Simulation summary

CoFe2Zr3 (space group No. 123) by DFT-PBEsol → wavenumber of the lowest-lying optical phonon at the Brillouin zone centre (negative if imaginary) 76.93 cm⁻¹
Tl2TaTi3C2 (space group No. 156), at 6 GPa by MACE-MPA-0 (machine-learned potential) → mean atomic volume 15 Å³/atom
AlPtAgTi (space group No. 119), in the unit cell of TiCoPtAl by DFT-HSE06 → computed bandgap 0.0 eV
AlInZnSeTe3 (space group No. 1) by MACE-MPA-0 (machine-learned potential) → shear modulus (VRH average) 17.55 GPa, Hill-averaged Young's modulus 44.63 GPa, Poisson's ratio νH in the Hill approximation 0.271, aggregate compressional wave velocity VP 3.341 km s⁻¹, S-wave velocity of the polycrystalline material 1.871 km s⁻¹, θD from elastic constants 196.0 K
AlCu2Ti (space group No. 194) by PET-OMat-S (machine-learned potential) → compression modulus 129 GPa
C24H28N2O4 (space group No. 15), at 1 GPa by optB88-vdW → electron effective mass m* 1.62 m_0
Al2Ga3P4As (space group No. 160), in the unit cell of In3Al2P4As by DFT-PBEsol → reciprocal of the direction-averaged inverse hole effective mass 0.147 m_0
AgPdHf (space group No. 107), under uniaxial strain of -0.5% in the [110] direction by CHGNet 0.3.0 (machine-learned potential) → E_strain 0.132 meV per atom, axial stress under uniaxial loading (tensile positive) -0.454 GPa